{"compound": "ThHf3O8", "space_group": "P-42m, tetragonal", "method": "an independent-particle absorption spectrum (r2SCAN, shifted to HSE06's gap)", "ε∞ (IPA)": 4.34, "independent-particle birefringence Δn in the long-wavelength limit": 0.050, "index of refraction n(λ → ∞) at the independent-particle level": 2.08, "optical birefringence at λ = 589 nm (provided ħω is below the direct bandgap)": 0.053, "index of refraction at λ = 589 nm (if hν is below the direct bandgap)": 2.12, "polarization-dependent absorption edge shift [eV]": 0.04}
{"compound": "Mg2TiS4", "space_group": "Cmmm", "method": "r2SCAN with independent particles and r2SCAN's gap", "ε∞ (IPA)": 8.78, "polarization-dependent absorption edge shift [eV]": 0.38}
{"compound": "I-phase copper(I) tetrathiomolybdate", "method": "r2SCAN+rVV10 with independent particles and HSE06's gap", "ε∞ (IPA)": 7.79, "polarization-dependent absorption edge shift [eV]": 0.19, "absorption coefficient at 589 nm [per μm]": 0.00}
{"compound": "β-zirconium nitride iodide", "method": "r2SCAN+D4 with independent particles and r2SCAN+D4's gap", "ε∞ (IPA)": 7.29, "polarization-dependent absorption edge shift [eV]": 0.03}
{"compound": "Cs3Hg6Sn4F23", "space_group": "C2/m, monoclinic", "method": "r2SCAN with independent particles and HSE06's gap", "ε∞ (IPA)": 3.09, "polarization-dependent absorption edge shift [eV]": 0.12, "theoretical maximum solar cell efficiency for a film 500 nm thick [%]": 0.8, "absorption coefficient at 589 nm [per μm]": 0.00}
{"compound": "germanium(II) telluride", "space_group": "I4mm, tetragonal", "method": "r2SCAN with independent particles and optB86b-vdW's gap", "ε∞ (IPA)": 51.39, "polarization-dependent absorption edge shift [eV]": 0.33, "measured": "GeTe (R3m): electronic permittivity 37 (crystalline, degenerate p-type)"}
{"compound": "orthorhombic BaCu2S2", "method": "r2SCAN+rVV10 with independent particles and HSE06's gap", "ε∞ (IPA)": 7.37, "polarization-dependent absorption edge shift [eV]": 0.27, "theoretical maximum solar cell efficiency for a film 500 nm thick [%]": 18.1, "absorption coefficient at 589 nm [per μm]": 0.28}
{"compound": "CaB2O4", "space_group": "Pbcn", "method": "r2SCAN+rVV10 with independent particles and HSE06's gap", "ε∞ (IPA)": 2.69, "V-number": 71.6, "polarization-dependent absorption edge shift [eV]": 0.53, "absorption coefficient at 589 nm [per μm]": 0.00}